First-principles data

crystal  case  theory  remark  barrier for 10 Å migration out of its deepest site [eV]
excess K atom in non-crystalline Zr2Al2O7  +1 charge state, average over supercells  PBEsol on r²SCAN geometries  not checked against measurements; a learned potential made the glass; a lower path may be missing  3.35
excess Y atom in non-crystalline SiO2  +1 charge state, average over supercells  r²SCAN  this method missed its lab check; a learned potential made the glass; a lower path may be missing  3.42
excess Be atom in non-crystalline InGaZnO4  +2 charge state, average over supercells  PBEsol on r²SCAN geometries  not checked against measurements; a learned potential made the glass; a lower path may be missing  2.33
excess La atom in non-crystalline Al2O3  +3 charge state, average over supercells  HSE06 on r²SCAN geometries  not checked against measurements; a learned potential made the glass; a lower path may be missing  5.23
excess Cu atom in non-crystalline SrTiO3  +2 charge state, average over supercells  r²SCAN+rVV10 on r²SCAN geometries  not checked against measurements; a learned potential made the glass  2.12
excess Cu atom in non-crystalline Si2N2O  +1 charge state, average over supercells  HSE06 on r²SCAN geometries  not checked against measurements; a learned potential made the glass; the guest binds to a flaw of the glass in some cells  1.78
one excess Na atom in organosilicate low-k dielectric (SiCOH) with 1/4 of bridges as CH2  +1 charge state, average over supercells  r²SCAN+rVV10 on r²SCAN geometries  not checked against measurements; the glass is a bond-switching model  0.70
excess Cu atom in non-crystalline Ta3N5  +1 charge state, average over supercells  r²SCAN+rVV10 on r²SCAN geometries  not checked against measurements; a learned potential made the glass; a lower path may be missing  1.83
excess Na atom in non-crystalline Zn2SiO4  +1 charge state, average over supercells  r²SCAN  not checked against measurements; a learned potential made the glass; may be too low, as a lower state was found  1.95
excess Ru atom in non-crystalline Si3N4  +1 charge state, average over supercells  r²SCAN  not checked against measurements; a learned potential made the glass; the guest binds to a flaw of the glass in some cells; a lower path may be missing  3.78
an extra Zn atom in amorphous Ta2O5  charge +2, mean over cells  r²SCAN+rVV10 on r²SCAN geometries  not checked against measurements; a learned potential made the glass  1.38
excess K atom in non-crystalline InGaZnO4  +1 charge state, average over supercells  HSE06 on r²SCAN geometries  not checked against measurements; a learned potential made the glass; a lower path may be missing  3.09